the reaction Co(CO)2(NO)* → Co(CO)(NO)* + CO* on Co/Si-terminated CoSi(100) by harmonic transition-state theory on optB88-vdW//rev-vdW-DF2 (remark: the same calculation in rev-vdW-DF2 missed its lab check on barriers) => log₁₀ of the forward rate constant k_f (s⁻¹) at 200 °C 11.8, log₁₀ of the forward rate constant k_f (s⁻¹) at 300 °C 12.0, log₁₀ of the forward rate constant k_f (s⁻¹) at 400 °C 12.1, log10 of the reverse rate coefficient in s⁻¹ per surface site at 300 °C, for unit coverages of the reacting species 7.4
*CCHCCHO + *O → *CCHCCO + *OH on Ru(10-15) by harmonic transition-state theory on r2SCAN+rVV10//rev-vdW-DF2 (remark: the same calculation in rev-vdW-DF2 missed its lab check on barriers; a much lower path may exist) => log10 of the forward rate constant in s⁻¹ at 200 °C, per site at unit coverages -10.7, log10 of the forward rate constant in s⁻¹ at 300 °C, per site at unit coverages -6.5, log10 of the forward rate constant in s⁻¹ at 400 °C, per site at unit coverages -3.4, log10 of the reverse rate coefficient in s⁻¹ per surface site at 300 °C, for unit coverages of the reacting species -2.8
dissociation of adsorbed PH3 into adsorbed PH2 and adsorbed H on the Ru/Si-terminated (110) surface of CsCl-type RuSi by harmonic transition-state theory on rev-vdW-DF2 (remark: this method missed its lab check on barriers; the saddle is mainly another motion than the bond's breaking) => log₁₀ of the forward rate constant k_f (s⁻¹) at 200 °C 9.1, log₁₀ of the forward rate constant k_f (s⁻¹) at 300 °C 9.6, log₁₀ of the forward rate constant k_f (s⁻¹) at 400 °C 9.9, log10 of the reverse rate coefficient in s⁻¹ per surface site at 300 °C, for unit coverages of the reacting species 8.3, log10 of the reactive uptake coefficient per gas-surface collision at T = 300 °C 0.0
reaction Pt(cyclo[CH2CH2CHCHCH2CHCHCH])* → Pt* + cyclo[CH2CH2CHCHCH2CHCHCH]* on Si-terminated PtSi(011) (axes b < a < c) by harmonic transition-state theory on rev-vdW-DF2 (remark: this method missed its lab check on barriers; a much lower path may exist; no saddle, and the path may rise further) => log₁₀ of the forward rate constant k_f (s⁻¹) at 200 °C 0.6, log₁₀ of the forward rate constant k_f (s⁻¹) at 300 °C 2.9, log₁₀ of the forward rate constant k_f (s⁻¹) at 400 °C 4.6